crystal & system & method & remark & result \\
\hline
free-standing (010) slab of polar orthorhombic (Pca21) ZrO2 with 6 cation layers & polar c direction, ε_∥ = +3% (biaxial), both faces bare & one-shot HSE06 on r2SCAN+rVV10 orbitals and geometries & not checked against measurements; it may have no barrier to the lower form; only metastable; the k-mesh can miss a band edge & electron affinity (from the bulk band edge, mean of both faces) 3.14 eV \\
slab model of the monoclinic Hf0.5Zr0.5O2 (111) surface (P21/c, free-standing, 8 cation layers) & alternating Hf and Zr planes, 4 H2O adsorbed per 49 Å² cell on each surface & one-shot HSE06 on r2SCAN+rVV10 orbitals and geometries & not checked against measurements; sensitive to the arrangement of H; the k-mesh can miss a band edge & electron affinity (from the bulk band edge, face with the higher vacuum level) 1.72 eV; electron affinity (from the bulk band edge, face with the lower vacuum level) 1.59 eV \\
4-cation-layer rutile (P42/mnm) TiO2(101) slab in vacuum & pristine surface & r2SCAN+rVV10 & not checked against measurements; the k-mesh can miss a band edge & electron affinity (from the bulk band edge, mean of both faces) 4.69 eV \\
isolated HfO2(010) slab of 8 cation layers cleaved from the bulk polar orthorhombic Pmn21 phase & clean slab, indexed to a 3.4 × 5.1 × 3.8 Å bulk cell & r2SCAN+rVV10 & not checked against measurements; it may have no barrier to the lower form; only metastable; the k-mesh can miss a band edge & electron affinity (from the bulk band edge, mean of both faces) 3.57 eV \\
a free-standing (110) film of 4 cation layers cut from rutile (P42/mnm) SnO2 & 2×1 cell, with 1 NH3 taken up on each face per 43 Å² cell & r2SCAN+rVV10 & not checked against measurements; sensitive to the arrangement of H; the k-mesh can miss a band edge & electron affinity (from the bulk band edge, mean of both faces) 4.56 eV \\
a free-standing (11-20) film of 2 cation layers cut from α (corundum, R-3c) Al2O3 & indexed on a 4.8 × 4.8 × 13.0 Å cell, bare & HSE06 on r2SCAN+rVV10 geometries & not checked against measurements; it may have no barrier to the lower form; only metastable; the k-mesh can miss a band edge & electron affinity (from the bulk band edge, mean of both faces) 1.00 eV \\